Simulation summary

According to r²SCAN+rVV10, a free-standing (111) film of 6 cation layers cut from polar orthorhombic (Pca21) Hf0.5Zr0.5O2 (polar axis c, Hf and Zr in alternate planes, with 1 × (OH⁻ added on the positive face and H⁺ added on the negative face) per 45 Å² cell) (remark: not checked against measurements) has a mean cation Bader charge in cation layer 1 (counted from the polarization's positive face) of 2.65 e, a mean cation Bader charge in cation layer 2 (counted from the polarization's positive face) of 2.67 e, a mean cation Bader charge in cation layer 3 (counted from the polarization's positive face) of 2.67 e, a mean cation Bader charge in cation layer 4 (counted from the polarization's positive face) of 2.67 e, a mean cation Bader charge in cation layer 5 (counted from the polarization's positive face) of 2.68 e and a mean cation Bader charge in cation layer 6 (counted from the polarization's positive face) of 2.65 e.
According to r²SCAN+rVV10, a T-phase (P42/nmc) HfO₂ (110) film with 6 layers of metal ions and vacuum on both sides (1 adsorbed H₂O per face per 26 Å² surface unit cell, indices based on a 3.6 × 3.6 × 5.2 Å unit cell) (remark: not checked against measurements; it may have no barrier to the lower form; sensitive to the arrangement of H; only metastable) has a mean cation Bader charge in cation layer 1 (counted from the face with the higher vacuum level) of 2.64 e, a mean cation Bader charge in cation layer 2 (counted from the face with the higher vacuum level) of 2.67 e, a mean cation Bader charge in cation layer 3 (counted from the face with the higher vacuum level) of 2.66 e, a mean cation Bader charge in cation layer 4 (counted from the face with the higher vacuum level) of 2.66 e, a mean cation Bader charge in cation layer 5 (counted from the face with the higher vacuum level) of 2.67 e and a mean cation Bader charge in cation layer 6 (counted from the face with the higher vacuum level) of 2.64 e.
At the r²SCAN+rVV10 level, a slab model of the monoclinic ZrO₂ (001) surface (P21/c, free-standing, 6 cation layers) (2 F in place of one O, substitution density 2 per 27 Å² on each surface) (remark: not checked against measurements) shows a mean cation Bader charge in cation layer 1 (counted from the surface, mean of both faces) of 2.77 e, a mean cation Bader charge in cation layer 2 (counted from the surface, mean of both faces) of 2.67 e and a mean cation Bader charge in cation layer 3 (counted from the surface, mean of both faces) of 2.67 e.